Calculations on the Zr–Nb complex (ZrHf–NbHf) in monoclinic HfO₂ (charge 0, spin 1/2, about C1 symmetry, nucleus: Hf with 7 O at 2.04 to 2.26 Å, 3.29 Å from the atom with the most spin) with r2SCAN on HSE06 geometries yield a Voronoi spin population of the atom of 0.001 electrons.
Calculations on an ordered monolayer of the sulfonic acid C8H18O3S (R-SO3H → RSO3* + H*, R = octyl, H* on a surface anion) on bare α-Al2O3(1-102) (4.11 molecules per nm², 1 per cell) with rev-vdW-DF2 (remark: this kind of calculation missed its lab check; such tilts were far too large) yield a cant angle of the chains from the surface normal of 41 °.
With RPBE//r2SCAN+rVV10, we obtain for the reaction O(surface) + 1/2 S2(g) → S(surface) + 1/2 O2(g) on initially bare α-quartz SiO2(0001), closed by siloxane bridges, after replacing 4.9 O per nm² by S (1.44 nm² cell) (remark: not checked against measurements) a mean reaction energy between zero coverage and this coverage of 2.60 eV.